Crystal; Symmetry; Theory; Average spin moment per Cr atom including induced moments [μB]
hexagonal FrCr3Se3; P6_3/m, hexagonal; DFT (r2SCAN); 3.51